DFT results

Au2Zn3 (space group P-3m1) by r²SCAN+D3(BJ) -> DOS within ~0.2 eV of E_F 0.289 states/eV per atom
U2SbN2 (space group P-3m1), (11-20) surface, 3.8 Å film by DFT-PBEsol -> net magnetization 0.60 Bohr magnetons per atom